At the one-shot HSE06 on r²SCAN+rVV10 orbitals and geometries level, a free-standing (001) film of 6 cation layers cut from polar orthorhombic (Pca21) ZrO2 (polar axis c, with 2 × (O replaced by NH) on each face per 27 Å² cell, faces named by its polarization as cut) (remark: not checked against measurements; the film left that phase as it relaxed, and what it became depends on the search) shows an area-normalized excess energy ΔE/2A (average of both faces, relative to the crystal and free NH3 and H2O at 0 K) of 2.672 J/m2 and a ΔE vs. bulk m-phase (P21/c) and free NH3 and H2O at 0 K of 804.3 meV per cation.